At the r2SCAN level, Sb substituting for Si at the Σ5 (310)[001] symmetric tilt grain boundary in fluorite CoSi2 (substituting on the most open Si site, one solute atom per 0.89 nm²) (remark: not checked against measurements) shows a segregation energy from a substitutional site in bulk CoSi2 (negative if bound) of -0.50 eV.
According to PBEsol, t-phase ZrO2 (space group P42/nmc) with 3.12 cation% C (stress-free, one quasi-random Zr31CO64 cell) (remark: the same calculation in r2SCAN+rVV10 missed its lab check; the cell is held, and may deform if free) has a mean static permittivity (at fixed strain) of 49.8, a lowest principal static permittivity (at fixed strain) of 22.4, a middle principal static permittivity (at fixed strain) of 51.1 and a highest principal static permittivity (at fixed strain) of 75.8.
According to r2SCAN, fcc Rh symmetric tilt Σ5 (210)/[001] GB with Sn solute (substituting for Rh 1.9 Å from the boundary plane, one solute atom per 0.81 nm²) (remark: this method missed its lab check) has a segregation energy from a substitutional site in bulk Rh (negative if bound) of -0.44 eV.
According to transition-state theory on rev-vdW-DF2//r2SCAN+rVV10, the reaction SiH2Cl2(g) → SiH2Cl* + Cl* (dissociative adsorption) at the two atoms of one dimer (bare Si and bare Si) on otherwise H-covered Si(001)-2×1, with one Ga atom in the nearest like top site that isn't bonded to the site (no H on Ga, 2.36 nm² cell) (remark: r2SCAN+rVV10 missed its lab check on barriers) has a log10 of the rate constant of crossing the barrier in s⁻¹ (from the adsorbed state, 800 °C) of 11.3 and a log10 of the rate constant of crossing the barrier in s⁻¹ (from the adsorbed state, 1000 °C) of 11.4.